According to HSE06 on r2SCAN+rVV10 geometries, a free-standing (100) film of 6 cation layers cut from antipolar orthorhombic (Pbca) ZrO2 (indexed on a 10.1 × 5.3 × 5.1 Å cell, at -1.5% biaxial strain, bare) (remark: not checked against measurements; the k-mesh can miss a band edge) has an ionisation energy (mean of both faces) of 8.09 eV, an electron affinity (mean of both faces) of 2.83 eV and a calculated band gap (counting any surface states) of 5.3 eV.